CaF2(111), reaction Ca(NMe2)* + F* → Ca vacancy + CaF(NMe2)(g) at a top Ca atom (originally bonded to 7 F), surface unit cell of 1.52 nm² by RPBE//r2SCAN+rVV10 (remark: not checked against measurements) -> etch product desorption energy 3.75 eV
fluorinated β-Ga2O3(010) with 11.6×10¹⁴ F/cm², reaction Ga(CF3COO)* + 2 F* → Ga vacancy + GaF2(CF3COO)(g) at a top Ga atom (originally bonded to 3 F and 2 O), surface unit cell of 1.37 nm² by ωB97M-V//r2SCAN+rVV10 (remark: not checked against measurements; the surface is metastable, as it has a lower form) -> etch product desorption energy 5.60 eV
HfO2(-111) (monoclinic, chlorinated surface, 9.2 Cl/nm²), reaction Hf(NH2)3* + Cl* → Hf vacancy + HfCl(NH2)3(g) at a top Hf atom (originally bonded to 4 O and 3 Cl), surface unit cell of 1.31 nm² by RPBE//r2SCAN+rVV10 (remark: not checked against measurements; includes the strain of a crowded layer; may include a rearrangement of the surface) -> etch product desorption energy 1.39 eV
NiCl2(10-14) with one added NiCl2 unit, reaction Ni(OCH3)2* → Ni(OCH3)2(g) at the added Ni atom (originally bonded to 4 Cl), 1.44 nm² cell by HSE06-D3(BJ)//r2SCAN+rVV10 (remark: not checked against measurements) -> etch product desorption energy 2.19 eV
LaCl3(10-10), reaction La(PEt3)2* + 3 Cl* → La vacancy + LaCl3(PEt3)2(g) at a top La atom (originally bonded to 8 Cl), 1.96 nm² cell by ωB97M-V//r2SCAN+rVV10 (remark: not checked against measurements; a state may be metastable) -> etch product desorption energy 4.94 eV
HfF4(100), reaction Hf(OH)4* → Hf vacancy + Hf(OH)4(g) at a top Hf atom (originally bonded to 6 F), surface unit cell of 1.52 nm² by HSE06-D3(BJ)//r2SCAN+rVV10 (remark: not checked against measurements) -> etch product desorption energy 4.26 eV
F-terminated m-ZrO2(-111) (18.0 F nm⁻²), reaction Zr(CH3CN)* + 4 F* → Zr vacancy + ZrF4(CH3CN)(g) at a top Zr atom (originally bonded to 6 F; already out on the surface, 6.4 Å from its lattice site), reconstructed surface, 1.33 nm² cell by r2SCAN+rVV10 (remark: not checked against measurements; includes a rearrangement of the surface; the surface has many rebuilt forms, and lower ones may exist; the surface is metastable, as it has a lower form) -> etch product desorption energy 3.23 eV
fluorinated rutile SnO2(110) (9.3 F/nm²), reaction SnH4* → Sn vacancy + SnH4(g) at a top Sn atom (originally bonded to 5 O and 1 F), surface unit cell of 1.29 nm² by rev-vdW-DF2//r2SCAN+rVV10 (remark: not checked against measurements; a state may be metastable; sensitive to the slab's thickness; the last uptake includes an O atom's return to its site) -> etch product desorption energy 0.90 eV
α-AlF3(01-12) at its fivefold site, reaction Al(OH)3* → Al vacancy + Al(OH)3(g) at a top Al atom (originally bonded to 5 F), 1.92 nm² cell by ωB97M-V//r2SCAN+rVV10 (remark: not checked against measurements) -> etch product desorption energy 6.19 eV
GaF3(01-12) (5-fold-coordinated site), reaction Ga(OiPr)2* + F* → Ga vacancy + GaF(OiPr)2(g) at a top Ga atom (originally bonded to 5 F), surface unit cell of 2.01 nm² by r2SCAN+rVV10 (remark: not checked against measurements; a state may be metastable) -> etch product desorption energy 5.04 eV
SnF4(001), reaction SnBr* + 3 F* → Sn vacancy + SnF3Br(g) at a top Sn atom (originally bonded to 6 F), 1.65 nm² cell by RPBE//r2SCAN+rVV10 (remark: not checked against measurements) -> etch product desorption energy 1.24 eV
fluorinated α-Al2O3(0001) with 10.2 F/nm², reaction Al(CF3COO)* + 2 F* → Al vacancy + AlF2(CF3COO)(g) at a top Al atom (originally bonded to 3 F and 3 O), reconstructed surface, 1.37 nm² cell by r2SCAN+rVV10 (remark: not checked against measurements; the surface has many rebuilt forms, and lower ones may exist) -> etch product desorption energy 5.55 eV